Simulation summary

r2SCAN+rVV10 gives orthorhombic Ag5 Cu1 Pt3 in Cmcm, no. 63 a bulk modulus K of 164 GPa. r2SCAN+U gives rhombohedral Bi1 Ni1 O3 in R3, no. 146 a rigidity modulus of 60 GPa and a Young's modulus of 158 GPa.